Simulation summary

Crystal & Space group & Case & Functional & Result \\
\hline
MgLu$_{3}$C & Pm$\bar{3}$m, No. 221 & cell parameters taken from MgY$_{3}$C & hybrid DFT (HSE06) & calculated band gap 0.00 eV \\
TiTaCu & P4/nmm, No. 129 & - & PBEsol+DMFT & calculated band gap 0.00 eV \\
Ta$_{3}$Mn & Cmmm, No. 65 & cell parameters taken from W$_{3}$Mn & hybrid DFT (HSE06) & softest optical mode frequency at q = 0 (negative if unstable) 81.20 cm^-1 \\
HfIrCuAl & F$\bar{4}$3m, No. 216 & - & MACE-MPA-0 (machine-learned potential) & polycrystalline longitudinal sound velocity 4.064 km s⁻¹; polycrystalline transverse sound velocity 1.272 km s⁻¹; Debye temperature from elastic wave velocities 172.9 K \\